compound; symmetry; theory; ΔHf [eV/atom]
Ti2MoAl; Fm-3m; DFT (LDA); -0.33